| compound | space group | case | functional | remark | result |
|---|---|---|---|---|---|
| Ag2CoSn | Fm-3m | - | DFT (PBE) | - | heat of formation 0.35 eV atom⁻¹ |
| Ge3Hf3N8 | P-6 | - | DFT (PBEsol) | - | electron effective mass 0.32 m_e |
| Cs2IBr | R-3m | - | r2SCAN meta-GGA | without LO-TO splitting | ω_max(Γ) 72 cm^-1 |
| Pb2ZrTiO6 | Amm2 | - | RPBE | - | computed minimum direct band gap 2.309 eV |
| CoPd | P-6m2 | +1.5% uniaxial strain along [0001] | DFT (PBEsol) | - | lattice constant a 2.643 angstrom; cell length c 4.249 angstrom; calculated density 10.69 g/cm³; mean nearest-neighbour distance 2.616 angstrom; minimum first-shell distance around Pd 2.616 angstrom; distance from palladium to the furthest atom in its first coordination sphere 2.643 angstrom |
| In3Ga2AlN6 | P3m1 | - | r2SCAN meta-GGA | - | compression modulus 163 GPa |
| Cu2GaInO4 | P-3m1 | - | DFT (PBEsol) | without LO-TO splitting | ω_max(Γ) 724 cm^-1 |
| ReRu | R-3m | - | DFT (PBEsol) | - | density of states within about 0.2 eV of the Fermi energy 0.978 states/eV per atom; relative total energy (P-3m1 phase taken as zero) 87.56 meV per atom |